Computed values

We ran r²SCAN on the N interstitial in zinc blende ZnS [F-43m, #216] and found that its Bader charge on N for defect charge state q = +1 is -1.24 e, its Bader charge on N for defect charge state q = 0 is -1.20 e and its Bader charge on N for defect charge state q = -1 is -1.36 e.
We ran r2SCAN+rVV10 on a neutral N atom on Si's site in hydrogen-terminated 4H-SiC(11-20) surface (A = 1.07 nm² per surface cell) (remark: the dopant has lost some of that site's bonds) and found that its q_Bader(N), fifth atomic layer is -0.73 e.